Computed values

r2SCAN meta-GGA run on orthorhombic IrB2 (Pmmn) (remark: has imaginary modes; without LO-TO splitting) finished: top zone-centre optical mode = 743 1/cm
r2SCAN meta-GGA run on olivine-type InLiSiO4 (remark: without LO-TO splitting) finished: top zone-centre optical mode = 1044 1/cm
r²SCAN+U run on monoclinic CuNi2P2O8 (P21/c) (remark: without LO-TO splitting) finished: top zone-centre optical mode = 1162 1/cm
r²SCAN+U run on buetschliite-type K2MnSe2O6 (remark: without LO-TO splitting) finished: top zone-centre optical mode = 815 1/cm
r2SCAN meta-GGA run on orthorhombic Mg5B3O9F (Pnma) (remark: without LO-TO splitting) finished: top zone-centre optical mode = 1326 1/cm
r²SCAN+U+rVV10 run on C5H11MnNO6 (Cc) (remark: without LO-TO splitting) finished: top zone-centre optical mode = 3168 1/cm
r²SCAN+rVV10 run on Se2Cl2 (P21/c) (remark: without LO-TO splitting) finished: top zone-centre optical mode = 336 1/cm
r2SCAN meta-GGA run on triclinic Ag2SrSiSeS3 (P1) (remark: without LO-TO splitting) finished: top zone-centre optical mode = 512 1/cm
r²SCAN+U run on cubic Ni2GeO4 (Fd-3m) (remark: without LO-TO splitting) finished: top zone-centre optical mode = 756 1/cm
r²SCAN+U run on MnP2O6 (C2/c) (remark: without LO-TO splitting) finished: top zone-centre optical mode = 1322 1/cm
r2SCAN meta-GGA run on orthorhombic AgB3O5 (Pna21) (remark: without LO-TO splitting) finished: top zone-centre optical mode = 1489 1/cm
r²SCAN+U run on rhombohedral Fe4NiZnO8 (R3m) (remark: without LO-TO splitting) finished: top zone-centre optical mode = 684 1/cm
r2SCAN meta-GGA run on MnSc2Se4 (C2/m) (remark: without LO-TO splitting) finished: top zone-centre optical mode = 292 1/cm
r2SCAN meta-GGA run on tetragonal Al2Zn2Ca (I4/mmm) (remark: without LO-TO splitting) finished: top zone-centre optical mode = 275 1/cm
r2SCAN meta-GGA run on rhombohedral In2Zn2O5 (R3m) (remark: without LO-TO splitting) finished: top zone-centre optical mode = 693 1/cm
r²SCAN+rVV10 run on orthorhombic TlCsBr4 (P212121) (remark: without LO-TO splitting) finished: top zone-centre optical mode = 209 1/cm
r²SCAN+rVV10 run on MFM-300(V) (C16H8O10V2) (remark: without LO-TO splitting) finished: top zone-centre optical mode = 3788 1/cm
r²SCAN+rVV10 run on orthorhombic In4Ba5Te4S7 (Imm2) (remark: without LO-TO splitting) finished: top zone-centre optical mode = 351 1/cm
r²SCAN+rVV10 run on monoclinic Al2Se5 (C2/m) (remark: has imaginary modes; without LO-TO splitting) finished: top zone-centre optical mode = 457 1/cm
r2SCAN meta-GGA run on cubic Ga3Ni20B6 (Fm-3m) (remark: without LO-TO splitting) finished: top zone-centre optical mode = 575 1/cm
r2SCAN meta-GGA run on orthorhombic KMgN2H3 (Pnma) (remark: without LO-TO splitting) finished: top zone-centre optical mode = 3513 1/cm
r2SCAN meta-GGA run on Li2ZnSnSe4 (Pc) (remark: without LO-TO splitting) finished: top zone-centre optical mode = 350 1/cm
r2SCAN meta-GGA run on monoclinic Ho3PrS6 (P21/m) (remark: without LO-TO splitting) finished: top zone-centre optical mode = 345 1/cm
r²SCAN+rVV10 run on α-La2S3 (remark: without LO-TO splitting) finished: top zone-centre optical mode = 312 1/cm
r²SCAN+rVV10 run on triclinic C10H8CoN6O4S2 (P-1) (remark: without LO-TO splitting) finished: top zone-centre optical mode = 3226 1/cm
r2SCAN meta-GGA run on tetragonal Zr9S2 (I41/amd) (remark: without LO-TO splitting) finished: top zone-centre optical mode = 358 1/cm
r2SCAN meta-GGA run on monoclinic Sr2S2O7 (Cm) (remark: without LO-TO splitting) finished: top zone-centre optical mode = 1123 1/cm
r2SCAN meta-GGA run on tetragonal Ag2Sr2TeSF2 (P4mm) (remark: without LO-TO splitting) finished: top zone-centre optical mode = 295 1/cm
r2SCAN meta-GGA run on double perovskite NbScBa2O6 (remark: without LO-TO splitting) finished: top zone-centre optical mode = 794 1/cm
r2SCAN meta-GGA run on Pb2O(SeO4) (C2/m) (remark: without LO-TO splitting) finished: top zone-centre optical mode = 844 1/cm
r²SCAN+rVV10 run on trigonal GeSiAsP (P3m1) (remark: without LO-TO splitting) finished: top zone-centre optical mode = 472 1/cm
r2SCAN meta-GGA run on Al8SiO14 (Pmc21) (remark: without LO-TO splitting) finished: top zone-centre optical mode = 1084 1/cm